Computed values

rev-vdW-DF2 run on CH adsorbed on Cu(111) finished: shortest C–Cu bond length between adsorbate and surface = 1.90 Å, intra-adsorbate C–H bond length = 1.10 Å